Computed values

Sb₃Ga₄P₆As (space group R3m, rhombohedral) by MACE-MPA-0 (machine-learned potential) -> enthalpy of formation -0.10 eV atom⁻¹
Co3AgCu4 (space group P2/m) by PET-OMat-S (machine-learned potential) -> enthalpy of formation 0.22 eV atom⁻¹
SnTeS4 (space group P2/m) by MS0 (remark: doubtful: it includes the strain energy of another functional's geometry) -> enthalpy of formation -0.14 eV atom⁻¹
YWF₆ (space group Fm-3m, cubic) by PET-MAD-S 1.6 (machine-learned potential) -> enthalpy of formation -3.08 eV atom⁻¹